Within HSE06+D3(BJ), YBrClI (space group P-1, No. 2) (ε_[010] = -1%, uniaxial) (remark: doubtful) is found to have an electron band mass of 1.14 m_e.
Ba2HfZrF12 (space group C222, No. 21) (ε_biax = +1.5% in the (100) plane, all other strains zero) was studied in r2SCAN meta-GGA (remark: doubtful), where its electron band mass equals 8.38 m_e.
Ga3Al2N3As2 (space group Cm) was studied in TASK (remark: doubtful: the gap is so narrow that the bands may be inverted), where its electron band mass equals 0.17 m_e.
BiAlO3 (space group R3m, No. 160) was studied in rSCAN, where its electron band mass equals 0.31 m_e.
C16H10ZnN4O2 (space group P-1, No. 2) (pressurized to 2 GPa) was studied in N12 (remark: doubtful), where its electron band mass equals 5.97 m_e.
Ba4Bi2S (space group I4/mmm) was studied in DFT (PBEsol) (remark: doubtful: two programs disagree under PBEsol), where its electron band mass equals 0.09 m_e.
Within HSE06 hybrid DFT, CaSnC2O6 (space group R-3, No. 148) ((0001)-plane biaxial strain: +1.5%) (remark: doubtful) is found to have an electron band mass of 1.17 m_e.
Within r2SCAN+D3(BJ), SnH3BrClF (space group Pnma) (remark: doubtful: the result may have an error that comes from the set-up or the analysis) is found to have an electron band mass of 2.91 m_e.
Within GLLB-SC, PbMgS2 (space group P3m1, No. 156) (pressurized to 2 GPa) is found to have an electron band mass of 0.58 m_e.
Within revTPSS, Mg2SiTe4 (space group I-42m, No. 121) is found to have an electron band mass of 0.61 m_e.
Within MVS, Fr2NaLiSe2 (space group P-4m2, No. 115) (remark: doubtful) is found to have an electron band mass of 0.65 m_e.
PbZn3S3Te (space group R3m, No. 160) was studied in r2SCAN meta-GGA, where its electron band mass equals 0.62 m_e.